We ran GGA-PBEsol on YPt4CuGa2 in P4/mmm and found that its electronic DOS in a window of about ±0.2 eV centered on the Fermi energy is 0.377 states/eV per atom, its G_Hill is 56.97 GPa, its Young's modulus (Voigt–Reuss–Hill average) is 154.6 GPa, its stiffness matrix element C11 is 235.8 GPa, its stiffness matrix element C12 is 156.3 GPa and its stiffness matrix element C13 is 145.1 GPa. We ran PET-OMat-S (machine-learned potential) on NbMnGa in I4mm and found that its average volume per atom is 14.8 Å^3/atom. We ran GGA-PBEsol on CsRbIn2Cl6 in Cm and found that its enthalpy of formation is -1.49 eV atom⁻¹. We ran r²SCAN on CuHg2GaS4 in I-4 and found that its average volume per atom is 22.0 Å^3/atom.